DFT results

Crystal & Space group & System & Theory & Enthalpy of formation [eV per atom] \\
\hline
Sc30C40Cl & C2 & no spin & r2SCAN meta-GGA & -0.47 \\